First-principles data

DFT-r2SCAN run on Y₃PdPt₂InSn₂ (space group Amm2) finished: electric field gradient (EFG) Vzz at palladium nuclei = 6.18 ×10²¹ V/m², η of the EFG at Pd = 0.41, magnitude of e²qQ/h at the Pd site = 98.7 MHz, max. NQR freq. (Pd) = 28.7 MHz, electric field gradient (EFG) Vzz at indium nuclei = -6.29 ×10²¹ V/m², η of the EFG at In = 0.18
DFT-r2SCAN run on SiP₂O₇ (silicon pyrophosphate) (space group Pa-3) finished: electric field gradient (EFG) Vzz at silicon nuclei = -0.06 ×10²¹ V/m², η of the EFG at Si = 0.00, electric field gradient (EFG) Vzz at phosphorus nuclei = 5.06 ×10²¹ V/m², η of the EFG at P = 0.00
DFT-r2SCAN run on La₃Rh₄Si₂ (space group C2/m) finished: electric field gradient (EFG) Vzz at silicon nuclei = 2.65 ×10²¹ V/m², η of the EFG at Si = 0.24
DFT-r2SCAN run on SrNbNiAs2 (space group I-4m2) finished: electric field gradient (EFG) Vzz at strontium nuclei = -3.34 ×10²¹ V/m², η of the EFG at Sr = 0.00, magnitude of e²qQ/h at the Sr site = 24.6 MHz, max. NQR freq. (Sr) = 4.10 MHz, electric field gradient (EFG) Vzz at niobium nuclei = 3.03 ×10²¹ V/m², η of the EFG at Nb = 0.00
DFT-r2SCAN run on Zr₂SeS₂ (space group C2/c) finished: electric field gradient (EFG) Vzz at zirconium nuclei = 2.36 ×10²¹ V/m², η of the EFG at Zr = 0.92, magnitude of e²qQ/h at the Zr site = 10.0 MHz, max. NQR freq. (Zr) = 2.69 MHz, electric field gradient (EFG) Vzz at selenium nuclei = 2.41 ×10²¹ V/m², η of the EFG at Se = 0.01
r²SCAN+U+rVV10 run on KCuHgCl₅ (space group C2/c) finished: electric field gradient (EFG) Vzz at potassium nuclei = 1.20 ×10²¹ V/m², η of the EFG at K = 0.23, magnitude of e²qQ/h at the K site = 1.74 MHz, max. NQR freq. (K) = 0.880 MHz, electric field gradient (EFG) Vzz at copper nuclei = -17.8 ×10²¹ V/m², η of the EFG at Cu = 0.02
DFT-r2SCAN run on PdPtAgB (space group R3m) finished: electric field gradient (EFG) Vzz at palladium nuclei = -2.65 ×10²¹ V/m², η of the EFG at Pd = 0.00, magnitude of e²qQ/h at the Pd site = 42.3 MHz, max. NQR freq. (Pd) = 12.7 MHz, electric field gradient (EFG) Vzz at silver nuclei = -5.95 ×10²¹ V/m², η of the EFG at Ag = 0.00
DFT-r2SCAN run on Pr₂BiO₂ (space group I4/mmm) finished: electric field gradient (EFG) Vzz at bismuth nuclei = -82.4 ×10²¹ V/m², η of the EFG at Bi = 0.00, magnitude of e²qQ/h at the Bi site = 841 MHz, max. NQR freq. (Bi) = 140 MHz, electric field gradient (EFG) Vzz at oxygen nuclei = 0.85 ×10²¹ V/m², η of the EFG at O = 0.00
DFT-r2SCAN run on YNi2Al (space group P63/mmc) finished: electric field gradient (EFG) Vzz at yttrium nuclei = -7.77 ×10²¹ V/m², η of the EFG at Y = 0.00, electric field gradient (EFG) Vzz at nickel nuclei = 2.87 ×10²¹ V/m², η of the EFG at Ni = 0.00, magnitude of e²qQ/h at the Ni site = 11.3 MHz, max. NQR freq. (Ni) = 5.63 MHz
DFT-r2SCAN run on Sr2Zn2AsP2 (space group C2/m) finished: electric field gradient (EFG) Vzz at arsenic nuclei = 29.9 ×10²¹ V/m², η of the EFG at As = 0.60, magnitude of e²qQ/h at the As site = 225 MHz, max. NQR freq. (As) = 119 MHz
r²SCAN+rVV10 run on Rb3MgPa3S8 (space group R-3m) finished: electric field gradient (EFG) Vzz at rubidium nuclei = -6.40 ×10²¹ V/m², η of the EFG at Rb = 0.51, magnitude of e²qQ/h at the Rb site = 20.7 MHz, max. NQR freq. (Rb) = 10.8 MHz, electric field gradient (EFG) Vzz at magnesium nuclei = 0.13 ×10²¹ V/m², η of the EFG at Mg = 0.00
r²SCAN+rVV10 run on KHSO5·H2O (space group C2/c) finished: electric field gradient (EFG) Vzz at potassium nuclei = 0.71 ×10²¹ V/m², η of the EFG at K = 0.28, magnitude of e²qQ/h at the K site = 1.03 MHz, max. NQR freq. (K) = 0.522 MHz, electric field gradient (EFG) Vzz at sulfur nuclei = 6.08 ×10²¹ V/m², η of the EFG at S = 0.16
DFT-r2SCAN run on CaIrN (space group P4₂/mmc) finished: electric field gradient (EFG) Vzz at calcium nuclei = -0.37 ×10²¹ V/m², η of the EFG at Ca = 0.00, magnitude of e²qQ/h at the Ca site = 0.363 MHz, max. NQR freq. (Ca) = 0.078 MHz, electric field gradient (EFG) Vzz at nitrogen nuclei = -4.96 ×10²¹ V/m², η of the EFG at N = 0.07
DFT-r2SCAN run on TbPdAs (space group Pnma) finished: electric field gradient (EFG) Vzz at arsenic nuclei = 11.6 ×10²¹ V/m², η of the EFG at As = 0.36, magnitude of e²qQ/h at the As site = 87.0 MHz, max. NQR freq. (As) = 44.4 MHz
DFT-r2SCAN run on NiAs-type chromium monotelluride finished: electric field gradient (EFG) Vzz at chromium nuclei = -0.15 ×10²¹ V/m², η of the EFG at Cr = 0.00, magnitude of e²qQ/h at the Cr site = 0.559 MHz, max. NQR freq. (Cr) = 0.279 MHz, electric field gradient (EFG) Vzz at tellurium nuclei = -3.18 ×10²¹ V/m², η of the EFG at Te = 0.00
DFT-r2SCAN run on CoPd₂Se₂ (space group Ibam) finished: electric field gradient (EFG) Vzz at cobalt nuclei = 2.59 ×10²¹ V/m², η of the EFG at Co = 0.05, magnitude of e²qQ/h at the Co site = 26.4 MHz, max. NQR freq. (Co) = 5.65 MHz, electric field gradient (EFG) Vzz at selenium nuclei = -6.27 ×10²¹ V/m², η of the EFG at Se = 0.07
DFT-r2SCAN run on Li₆UO₆ (hexalithium uranate) (space group R-3m) finished: electric field gradient (EFG) Vzz at lithium nuclei = 0.144 ×10²¹ V/m², η of the EFG at Li = 0.05, magnitude of e²qQ/h at the Li site = 0.139 MHz, max. NQR freq. (Li) = 0.070 MHz, electric field gradient (EFG) Vzz at uranium nuclei = 51.3 ×10²¹ V/m², η of the EFG at U = 0.00
DFT-r2SCAN run on Y₂Pt₆Si (space group C2/m) finished: electric field gradient (EFG) Vzz at yttrium nuclei = 2.62 ×10²¹ V/m², η of the EFG at Y = 0.05, electric field gradient (EFG) Vzz at silicon nuclei = -3.40 ×10²¹ V/m², η of the EFG at Si = 0.20
r²SCAN+rVV10 run on C16H20O2P2 (space group P21/c) finished: electric field gradient (EFG) Vzz at phosphorus nuclei = -9.28 ×10²¹ V/m², η of the EFG at P = 0.52, electric field gradient (EFG) Vzz at oxygen nuclei = 14.3 ×10²¹ V/m², η of the EFG at O = 0.27, magnitude of e²qQ/h at the O site = 8.88 MHz, max. NQR freq. (O) = 2.63 MHz
r²SCAN+rVV10 run on MnFeSe₂ (space group P-4m2) finished: electric field gradient (EFG) Vzz at manganese nuclei = 3.79 ×10²¹ V/m², η of the EFG at Mn = 0.11, magnitude of e²qQ/h at the Mn site = 30.2 MHz, max. NQR freq. (Mn) = 9.05 MHz, electric field gradient (EFG) Vzz at iron nuclei = 10.8 ×10²¹ V/m², η of the EFG at Fe = 0.48
DFT-r2SCAN run on SnSbO4 (space group I41md) finished: electric field gradient (EFG) Vzz at tin nuclei = -5.54 ×10²¹ V/m², η of the EFG at Sn = 0.77, electric field gradient (EFG) Vzz at antimony nuclei = 6.20 ×10²¹ V/m², η of the EFG at Sb = 0.02, magnitude of e²qQ/h at the Sb site = 81.3 MHz, max. NQR freq. (Sb) = 24.4 MHz
r²SCAN+rVV10 run on beta-cadmium hydroxide finished: electric field gradient (EFG) Vzz at hydrogen nuclei = 4.32 ×10²¹ V/m², η of the EFG at H = 0.00, magnitude of e²qQ/h at the H site = 0.299 MHz, max. NQR freq. (H) = 0.224 MHz
DFT-r2SCAN run on Au₂ZnSn (space group P2₁/m) finished: electric field gradient (EFG) Vzz at zinc nuclei = -2.64 ×10²¹ V/m², η of the EFG at Zn = 0.39, magnitude of e²qQ/h at the Zn site = 7.80 MHz, max. NQR freq. (Zn) = 2.27 MHz, electric field gradient (EFG) Vzz at tin nuclei = -6.99 ×10²¹ V/m², η of the EFG at Sn = 0.21
DFT-r2SCAN run on Na₂CaPbF₈ (space group Pmmm) finished: electric field gradient (EFG) Vzz at sodium nuclei = 0.62 ×10²¹ V/m², η of the EFG at Na = 0.10, magnitude of e²qQ/h at the Na site = 1.55 MHz, max. NQR freq. (Na) = 0.778 MHz, electric field gradient (EFG) Vzz at calcium nuclei = -3.60 ×10²¹ V/m², η of the EFG at Ca = 0.62